DFT (r2SCAN) run on Er2S3 (space group Pnma) finished: 5d orbital population per Er atom (occupied states) = 1.8, 3p orbital population per S atom (occupied states) = 4.7, occupied S 3p band center relative to the valence band maximum = -2.43 eV
r²SCAN+rVV10 run on C12H14N2NiO4 (space group C2/c) finished: 2p orbital population per C atom (occupied states) = 2.6, occupied C 2p band center relative to the valence band maximum = -5.47 eV, 2p orbital population per O atom (occupied states) = 4.7, occupied O 2p band center relative to the valence band maximum = -4.00 eV
DFT (r2SCAN) run on tetragonal Pt5InAs (space group P4/mmm, tetragonal) finished: 4s orbital population per As atom (occupied states) = 1.6, occupied As 4s band center relative to the Fermi level = -13.17 eV, 4p orbital population per As atom (occupied states) = 3.5, occupied As 4p band center relative to the Fermi level = -5.94 eV
DFT (r2SCAN) run on Ti3TeO8 (space group P1) finished: 2p orbital population per O atom (occupied states) = 4.9, occupied O 2p band center relative to the valence band maximum = -2.23 eV